DFT results

alpha-quartz GeO$_2$, P$_{\mathrm{Ge}}$, charge +1, atom: Ge with 4 O at 1.73 to 1.82 Å, 3.1 Å from the defect; r2SCAN ΔSCF (remark: such values missed their lab check); core-level Ge 2p binding-energy shift (relative to the perfect crystal): 1.04 eV; initial-state part of the Ge 2p shift (relative to the perfect crystal): 1.01 eV; final-state (screening) part of the Ge 2p shift (relative to the perfect crystal): 0.03 eV
adsorbate-free Cu(100), etch step CHF3(g) → CHF2 (on 1 Cu) + F (on 3 Cu) (CHF3 breaking its C-F bond), 1.01 nm² surface cell; r2SCAN+rVV10; zero-point correction to the activation barrier (from the adsorbed state): -0.12 eV; zero-point correction to the transition-state energy (relative to the separated reactants): -0.11 eV; zero-point correction to the adsorption energy before reaction: 0.01 eV; zero-point correction to the reaction energy (from the separated reactants to the product): -0.09 eV
amorphous InGaZnO4, In atom (bonded to 6 O; 3.51 Å from the defect) at an O vacancy (charge +2; the missing O was bonded to 2 Ga and 1 Zn; nearest metals Ga at 2.3 Å, Zn at 2.6 Å, Ga at 3.0 Å, Ga at 3.4 Å and Zn at 3.4 Å); r²SCAN (remark: such values missed their lab check, which had only other elements; a learned potential made the glass); quadrupole coupling C_Q of ¹¹⁵In: 188 MHz; field-gradient asymmetry η: 0.56
an isolated pair of neutral Mn and Fe atoms, lowest electronic state found, head-on collision, by centre-of-mass energy; scalar-relativistic PBE0 (remark: not checked against measurements); distance of closest approach (at 1 eV): 1.905 Å; distance of closest approach (at 3 eV): 1.671 Å; distance of closest approach (at 10 eV): 1.317 Å; distance of closest approach (at 30 eV): 1.109 Å; distance of closest approach (at 100 eV): 0.893 Å; distance of closest approach (at 300 eV): 0.697 Å
reaction 3 IrCl(CO)3(g) + 13 SiH2I2(g) → Ir3Si5(s) + 13/2 SiI4(g) + 3/2 SiCl2(g) + 9 CO(g) + 13 H2(g); optB88-vdW//rev-vdW-DF2 (remark: this method missed its lab check, putting depositions too far uphill); electronic reaction energy: 0.33 eV; reaction free energy with each gas at 1 bar (200 °C): -7.45 eV; reaction free energy with each gas at 1 bar (300 °C): -8.88 eV; reaction free energy with each gas at 1 bar (400 °C): -10.32 eV
wurtzite GaN with 16.7% Ca and 16.7% Si on the cation sublattice, zero stress, single Ga$_{32}$Ca$_8$Si$_8$N$_{48}$ SQS, homogeneous polarization switching via the nonpolar h-BN-like phase; r2SCAN+rVV10; mean travel of the anions relative to the cations: 1.250 Å; effective charge of an anion over its travel: -3.00 e
isolated neutral Se–Br diatomic system, head-on impact, CM-frame energies, lowest electronic state obtained; scalar-relativistic CCSD(T) (remark: not checked against measurements); distance of closest approach (at 1000 eV): 0.612 Å
monoclinic HfO2 [P21/c], interstitial B, net spin 0 μB at charge -1 and 1 μB at charge -2; r²SCAN (remark: one charge is never the lowest (negative U); the host also self-traps holes; such values missed their lab check); emission width at 0 K (hole capture at charge -2): 0.54 eV